Computed values

With rev-vdW-DF2, we obtain for SnSSe (Se-Sn-S from the top) on GaSe in the AbbA AcB stacking (atomic planes listed from the bottom, A/B/C for anions, layers strained to share one in-plane unit cell) (remark: not checked against measurements; sensitive to the choice of valence shells) a total energy relative to the AbbA BaC-stacked bilayer of 76.63 meV per unit cell and a spacing of the atomic planes bounding the van der Waals gap of 3.758 Å.

With r²SCAN+rVV10, we obtain for an antiparallel bilayer of CdI2-type ZnCl2 on GaS in AbbA CbA stacking (atomic planes listed from the bottom, A/B/C for anions, layers strained to share one in-plane unit cell) (remark: not checked against measurements) a total energy relative to the AbbA BaC-stacked bilayer of 1.84 meV per unit cell, a spacing of the atomic planes bounding the van der Waals gap of 3.160 Å, an electrostatic potential of the top vacuum region relative to the bottom one of 83.5 mV, an in-plane rigid-layer mode frequency of 16.3 cm⁻¹, a layer-breathing mode (LBM) frequency for rigid layers of 32.2 cm⁻¹ and a sheet density of electrons donated by the lower layer to the upper layer of -2.11 ×10¹² cm⁻².